DFT results

Compound; Space group; Method; Remark; Result
CsCl-type MgAg; -; r2SCAN+SOC; not checked against measurements; resistivity–mean free path product, constant-λ approximation 9.28 ×10⁻¹⁶ Ω m²
LaCu2; P6/mmm; HSE06; not checked against measurements; "resistivity–mean free path product for transport along a, constant-λ approximation 10.0 ×10⁻¹⁶ Ω m²; product of bulk resistivity and electron mean free path for current along c, with constant mean free path 16.2 ×10⁻¹⁶ Ω m²; ρλ averaged over directions at constant λ 11.5 ×10⁻¹⁶ Ω m²"